When L12 Pd$_3$Mn [Pm$\bar{3}$m, no. 221] is calculated with DFT-PBEsol, the magnetic moment per atom is 1.09 μB/atom.
We ran revPBE on Ti$_3$Cr$_3$C$_2$N$_4$ [P3m1, no. 156] (remark: doubtful) and found that its magnetic moment per atom is 0.47 μB/atom.